{"compound": "ordered Cd0.25Zn0.75S0.75Te0.25(010) slab", "space_group": "Cm, monoclinic", "system": "t_film = 9.9 Å", "method": "BEEF-vdW", "E_vac − E_VBM [eV]": 5.76}
{"compound": "PdPbF6(11-20) slab", "space_group": "R-3m, rhombohedral", "system": "t_film = 3.7 Å", "method": "r²SCAN+rVV10", "E_vac − E_VBM [eV]": 8.34}
{"compound": "Ba2SrS3", "system": "(100) thin film, ≈11-Å-thick layer, film plane {110} in the underlying cubic frame, outermost Ba exchanged for Ca", "method": "r2SCAN meta-GGA", "E_vac − E_VBM [eV]": 4.48}
{"compound": "HgZn2S3(11-20) slab", "space_group": "P3m1, trigonal", "system": "t_film = 3.9 Å", "method": "r2SCAN meta-GGA", "E_vac − E_VBM [eV]": 6.20}